r²SCAN run on BaGe4O9 (space group #150), at 300 kelvin finished: cubic anharmonic force as a percentage of the harmonic force at classical thermal displacements = 14, percent 4-phonon contribution to τ⁻¹ of heat-carrying phonons = 10, 100 × κ_C/(κ_P + κ_C) = 16
r²SCAN run on SrTi(PO4)2 (space group #15), at 600 kelvin finished: cubic anharmonic force as a percentage of the harmonic force at classical thermal displacements = 19, percent 4-phonon contribution to τ⁻¹ of heat-carrying phonons = 19, 100 × κ_C/(κ_P + κ_C) = 38
r²SCAN run on YCu3S3 (space group #162), at 300 kelvin finished: cubic anharmonic force as a percentage of the harmonic force at classical thermal displacements = 23, percent 4-phonon contribution to τ⁻¹ of heat-carrying phonons = 28, 100 × κ_C/(κ_P + κ_C) = 16
r²SCAN run on beta-NaAlO2, at 600 kelvin finished: cubic anharmonic force as a percentage of the harmonic force at classical thermal displacements = 23, percent 4-phonon contribution to τ⁻¹ of heat-carrying phonons = 14, 100 × κ_C/(κ_P + κ_C) = 18
r2SCAN+U run on CrSnRuO6 (space group #102), at 600 kelvin finished: cubic anharmonic force as a percentage of the harmonic force at classical thermal displacements = 21, percent 4-phonon contribution to τ⁻¹ of heat-carrying phonons = 5, 100 × κ_C/(κ_P + κ_C) = 5
r2SCAN+rVV10 run on CsAuO (space group #139), at 300 kelvin finished: cubic anharmonic force as a percentage of the harmonic force at classical thermal displacements = 23, percent 4-phonon contribution to τ⁻¹ of heat-carrying phonons = 9, 100 × κ_C/(κ_P + κ_C) = 7
r2SCAN+U run on TiVF6 (space group #148), at 300 kelvin finished: cubic anharmonic force as a percentage of the harmonic force at classical thermal displacements = 21, percent 4-phonon contribution to τ⁻¹ of heat-carrying phonons = 14, 100 × κ_C/(κ_P + κ_C) = 6
r²SCAN run on K2ZnF4 (space group #139), at 300 kelvin finished: cubic anharmonic force as a percentage of the harmonic force at classical thermal displacements = 27, percent 4-phonon contribution to τ⁻¹ of heat-carrying phonons = 20, 100 × κ_C/(κ_P + κ_C) = 16
r2SCAN+rVV10 run on Ba4TeS3 (space group Cmmm), at 300 K finished: cubic anharmonic force as a percentage of the harmonic force at classical thermal displacements = 19, percent 4-phonon contribution to τ⁻¹ of heat-carrying phonons = 8, 100 × κ_C/(κ_P + κ_C) = 4
r2SCAN+U run on olivine-type NiPO4, at 300 kelvin finished: cubic anharmonic force as a percentage of the harmonic force at classical thermal displacements = 15, percent 4-phonon contribution to τ⁻¹ of heat-carrying phonons = 5, 100 × κ_C/(κ_P + κ_C) = 4
r2SCAN+rVV10 run on SnS (space group P-1), at 300 K finished: cubic anharmonic force as a percentage of the harmonic force at classical thermal displacements = 24, percent 4-phonon contribution to τ⁻¹ of heat-carrying phonons = 12, 100 × κ_C/(κ_P + κ_C) = 14
r²SCAN run on AgCrTeF2 (space group #123), at 300 kelvin finished: cubic anharmonic force as a percentage of the harmonic force at classical thermal displacements = 23, percent 4-phonon contribution to τ⁻¹ of heat-carrying phonons = 18, 100 × κ_C/(κ_P + κ_C) = 2
r²SCAN run on ZnTe6O13 (space group R-3), at 300 K finished: cubic anharmonic force as a percentage of the harmonic force at classical thermal displacements = 14, percent 4-phonon contribution to τ⁻¹ of heat-carrying phonons = 16, 100 × κ_C/(κ_P + κ_C) = 39
r2SCAN+U run on Ba4Mn2O7 (space group #64), at 600 kelvin finished: cubic anharmonic force as a percentage of the harmonic force at classical thermal displacements = 23, percent 4-phonon contribution to τ⁻¹ of heat-carrying phonons = 8, 100 × κ_C/(κ_P + κ_C) = 18
r²SCAN run on ZnMoO4 (space group P2/c), at 300 K finished: cubic anharmonic force as a percentage of the harmonic force at classical thermal displacements = 15, percent 4-phonon contribution to τ⁻¹ of heat-carrying phonons = 11, 100 × κ_C/(κ_P + κ_C) = 12
r2SCAN+rVV10 run on MgAl2Te4 (space group #121), at 300 kelvin finished: cubic anharmonic force as a percentage of the harmonic force at classical thermal displacements = 19, percent 4-phonon contribution to τ⁻¹ of heat-carrying phonons = 10, 100 × κ_C/(κ_P + κ_C) = 1